Simulation summary

LiPd2Al4 (Fd-3m); DFT (r2SCAN); volume 15.4 Å³/atom
B2F4 (P21/c); BSE on r2SCAN; linear dichroism of the B K edge 19.10 Mb